Calculated properties

compound, symmetry, case, theory, remark, result
Pt7Ag5, P2/m, "(100) surface, 11.9 Å film", HSE12s, -, mean density of states in a window of roughly ±0.2 eV centred on EF 0.435 states/eV per atom
Ti2CrCN2, I4mm, "V substituting for Cr, 20% V", PBEsol, not the ground state; doubtful, mean density of states in a window of roughly ±0.4 eV centred on EF 0.372 states/eV per atom; degree of spin polarisation around EF 1.52 %; cell spin magnetic moment 7.058 Bohr magnetons; maximum local spin moment 1.897 Bohr magnetons
MgCdTe2, "Pmc2_1, No. 26", -, HSE06, -, calculated electronic band gap 2.36 eV
Ge3Si2C, "Cm, No. 8", -, r2SCAN, -, calculated electronic band gap 0.00 eV
BaSrNiMoO6, F-43m, -, PBEsol, -, net spin moment 0.20 μ_B/atom
(100) ZrNb2N surface, "P4/nmm, No. 129", 9.8-Å-thick slab, HSE06, -, work function φ 3.30 eV
LuNbO4, I41/amd, -, HSE06, doubtful: two programs disagree under PBEsol, heat of formation -3.21 eV per atom
Sr3V2AsO7, "Cm, No. 8", closely spaced dopants, r2SCAN, doubtful: the reference from which the result counts may be unsound, pair interaction energy E_int (negative values indicate attraction) -2.513 eV
NiAg2Zn5, I4/mmm, "neutral Zn vacancy (12-fold site), 32-atom cell, from the pure elements", PBEsol, -, formation enthalpy 0.17 eV
monoclinic copper germanium sulphide, "Cc, No. 9", -, HSE06, -, average volume per atom 18.6 A^3/atom
BaHSeBr, Cmc21, -, PBEsol+D3(BJ), -, reciprocal of the direction-averaged inverse hole effective mass 1.574 m_e
(100) ScRu4Sn3 surface, "I4/mmm, No. 139", 9.0-Å-thick slab, r2SCAN, doubtful, mean density of states in a window of roughly ±0.2 eV centred on EF 0.558 states/eV per atom